{"compound": "triclinic Hg2Cd3ZnS4Se2", "space_group": "P1", "method": "sX-LDA", "remark": "doubtful: it includes the strain energy of another functional's geometry", "formation energy referenced to the P1 phases of Cd3Hg3S4Se2 and Zn3Cd3S4Se2 [meV per atom]": -4.920}